chalcopyrite CuGaS2 in I-42d by SCAN → computed widest gap near the Fermi level 1.176 eV, computed gap between filled and empty levels 1.176 eV; vs observed: band gap = 2.4 eV
Hg<sub>2</sub>CdS<sub>3</sub> in C2, #5, Ga<sub>Hg</sub>, substitution level 1/8 by r2SCAN+D4 → computed widest gap near the Fermi level 0.865 eV, computed gap between filled and empty levels 0.000 eV
PbSr<sub>4</sub>S<sub>5</sub> in I4/mmm, #139, Sb<sub>S</sub> (next to 6 Sr), substitution level 1/25 by DFT-HSE06 (remark: doubtful: the run may have ended in a false, metastable or unconverged electronic or spin state) → computed widest gap near the Fermi level 1.389 eV, computed gap between filled and empty levels 0.000 eV
NbHf<sub>2</sub>TiO<sub>8</sub> in Cmmm, #65, Li<sub>i</sub>[0], periodic cell with 24 atoms by AM05 → computed widest gap near the Fermi level 2.439 eV, computed gap between filled and empty levels 0.000 eV
AlLaSe<sub>3</sub> in C2/m, #12 by DFT-HSE06 → computed widest gap near the Fermi level 1.975 eV, computed gap between filled and empty levels 1.975 eV
LiLa2FeO6 in R-3, Ti substituting for La, 1 in 8 by DFT-HSE06 (remark: not the ground state) → computed widest gap near the Fermi level 2.164 eV, computed gap between filled and empty levels 2.164 eV, net spin moment of the cell 11 μB, largest spin moment on one atom 2.703 μB
Ba<sub>2</sub>GeO<sub>4</sub> in P2<sub>1</sub>/m, #11, V<sub>Ba</sub>[0] (6-fold site), periodic cell with 28 atoms by DD-r2SCANH → computed widest gap near the Fermi level 6.674 eV, computed gap between filled and empty levels 6.674 eV
FeSO4F in C2/c, Sn substituting for Fe, 1 in 4 by DD-RSH-CAM (remark: not the ground state) → computed widest gap near the Fermi level 2.579 eV, computed gap between filled and empty levels 2.312 eV, net spin moment of the cell 14 μB, largest spin moment on one atom 4.443 μB
Sn2GeSiO8 in P2/m, neutral Si-on-Sn antisite, 48-atom cell by DFT-PBEsol → computed widest gap near the Fermi level 1.339 eV, computed gap between filled and empty levels 1.339 eV
RhPCl2, sheet by HSE03 → computed widest gap near the Fermi level 2.975 eV, computed gap between filled and empty levels 2.975 eV
Mo<sub>3</sub>Se<sub>4</sub> in R-3, #148 by TASK → computed widest gap near the Fermi level 1.394 eV, computed gap between filled and empty levels 0.095 eV; vs observed: band gap = 0 eV (Chevrel phase, a metal, no gap)
Al<sub>2</sub>Ga<sub>6</sub>As<sub>3</sub>Sb<sub>5</sub> in Pm, #6, V<sub>Ga</sub>[0] (site 2 of 6), periodic cell with 32 atoms by DFT-HSE06 → computed widest gap near the Fermi level 0.556 eV, computed gap between filled and empty levels 0.000 eV
InGa5P2As4 in Cm by OFR2 → computed widest gap near the Fermi level 0.685 eV, computed gap between filled and empty levels 0.685 eV
Sn<sub>4</sub>AuK<sub>3</sub> in Pmmn, #59 by DFT-PBEsol → computed widest gap near the Fermi level 0.351 eV, computed gap between filled and empty levels 0.351 eV
CsCu3O2 in P-3m1, Pt substituting for Cu, 11.1% Pt by DFT-HSE06 → computed widest gap near the Fermi level 1.428 eV, computed gap between filled and empty levels 1.049 eV, net spin moment of the cell 1 μB, largest spin moment on one atom 0.397 μB
trirutile-type TiLi<sub>2</sub>F<sub>6</sub> by GW (G0W0@r2SCAN) → computed widest gap near the Fermi level 9.163 eV, computed gap between filled and empty levels 9.163 eV